Computed values

Formula; Space group; Case; Theory; Unit-cell parameter a [Å]; Unit cell dimension c [Å]; Crystal density [g/cm³]; Mean nearest-neighbour distance [Å]; Shortest bond length from Ga to its first coordination sphere [Å]; Longest Ga–X distance (X = first-shell neighbor) [Å]
trigonal ordered In0.5Ga0.5P; P3m1; +1.6% biaxial strain in the (0001) plane; PBEsol; 4.050; 6.546; 4.402; 2.420; 2.362; 2.445